First-principles data

According to EAM (force field), Co2Ag5Al [P4mm] has a θD^el of 286.7 K. At the PBEsol level, Sc3RhCo2 [P4/mmm, No. 123] shows a θD^el of 415.3 K. According to PBEsol, In3AsS3 [Cm, No. 8] has a θD^el of 187.4 K. According to r2SCAN, CsRbH2Br3Cl [C2, No. 5] has a θD^el of 132.6 K. According to PET-OMat-S (machine-learned potential), LaCe2In2 [Imm2, No. 44] has a θD^el of 175.9 K. According to optPBE-vdW, NbMo2 [I4/mmm] has a θD^el of 414.4 K. According to PBEsol, LaNiCu2 [R3m, No. 160] has a θD^el of 259.1 K. According to PBEsol, Ti6Ir5 [Cmmm, No. 65] has a θD^el of 309.3 K. At the N12 level, AuPO4 [C2/c, No. 15] (remark: doubtful: it relaxed to a cell whose proportions differ from the given one's by over 8%) shows a θD^el of 233.5 K. At the r2SCAN level, ZrHfPd2 [Cmmm, No. 65] shows a θD^el of 200.3 K. According to PBEsol, TaNbAs2 [Pc] has a θD^el of 402.6 K. At the PBEsol level, K4AgCl5 [I4] shows a θD^el of 194.8 K. According to PET-MAD-S 1.6 (machine-learned potential), Ca3Cd4 [Immm, No. 71] has a θD^el of 204.5 K. At the r2SCAN level, TaMo5 [C2/m, No. 12] shows a θD^el of 427.4 K. At the r2SCAN level, Sc4P3S [Cmmm] shows a θD^el of 580.3 K. At the PBEsol level, FeVO4-IV (remark: not the ground state) shows a θD^el of 545.2 K. According to r2SCAN, Sr3As2 [P-3m1] (remark: doubtful: it relaxed to a cell whose proportions differ from the given one's by over 8%) has a θD^el of 176.0 K. At the MACE-MPA-0 (machine-learned potential) level, Hf2B3C [Imm2, No. 44] shows a θD^el of 626.0 K. According to PBEsol, Hg3PbTe4 [Pm-3m, No. 221] has a θD^el of 146.5 K. According to r2SCAN, Zr3AlO [Cmcm, No. 63] has a θD^el of 463.7 K. At the MACE-MPA-0 (machine-learned potential) level, In2B2As3Sb [Cm] (remark: doubtful: it relaxed to a cell whose proportions differ from the given one's by over 8%) shows a θD^el of 208.3 K. At the PBEsol level, Pt2CuIn [I4/mmm] shows a θD^el of 271.2 K. At the r2SCAN level, Ga4SeS3Te2 [Cm] shows a θD^el of 241.2 K. At the WC level, Rh2InSn [I4/mmm, No. 139] shows a θD^el of 261.0 K.